DFT results

Be2MgPb2S5 (C2/m, no. 12); DFT (PBE); minimum interatomic distance 1.978 Å
BiZn(001) slab (Pbca, no. 61), thickness t = 8.3 Å; DFT (PBE); γ_surf 0.17 J/m2
Ba3Mo4O16Sr (P1, no. 1), nitrogen substituting for oxygen (N_O) (site 16 of 16), sublattice concentration 1/32; r²SCAN+rVV10; M_tot per cell 1 μB; maximum local spin moment 0.555 μB
wurtzite ZnS (P63mc), (11-20) surface, 5.8 Å film; DFT (PBE); average nearest-neighbour interatomic distance 2.295 Å; vertical distance between the film's topmost and bottommost nuclei 4.061 Å; minimum interatomic distance 2.266 Å
Al3N4Y (Cm, no. 8); DFT (PBE); formation energy from the elements -1.20 eV per atom
Hf2S6Zr (R-3, no. 148), two-dimensional crystal, thickness 1 layer; PBE+D3(BJ); cleaving energy 0.39 J/m2
Ga9Ta2Zr (C2/m, no. 12); SevenNet-0 (machine-learned potential) (remark: without LO-TO splitting); maximum zone-center phonon frequency (no LO-TO splitting) 238 cm^-1
monoclinic caustic soda, neutral hydrogen interstitial (H_i), 24-atom supercell, elemental reference states; DFT (PBE); formation enthalpy 2.34 eV
AlAsInSb (R3m, no. 160), neutral interstitial hydrogen atom (H_i), 28-atom supercell, elemental reference states; PET-MAD-S 1.6 (machine-learned potential); formation enthalpy 0.56 eV
Mg2S3Se2Zn3(11-20) slab (R3m, no. 160), thickness t = 3.9 Å; DFT (PBEsol); γ_surf 0.39 J/m2
chalcopyrite copper gallium ditelluride (I-42d, no. 122), cobalt substituting for copper (Co_Cu), biaxial ε_∥ = +1.6% on (001), doping level 1/8; r²SCAN+rVV10; calculated largest energy gap near the Fermi level 0.326 eV; calculated highest occupied to lowest unoccupied eigenvalue gap 0.000 eV [measured: undoped CuGaTe2 (chalcopyrite, I-42d): band gap = 1.23 eV]
V2SiN2S2 (P-6m2), C substituting for N (3-fold site), under -2.4% of biaxial strain in the (0001) plane (on the ordered crystal's own axes), 1 in 8; DFT (PBE); lattice constant a 2.948 Å; c-axis length 10.70 Å; average of the 3 shortest interatomic distances from the doping site 1.702 Å; ΔV_atom/V_atom 2.322 %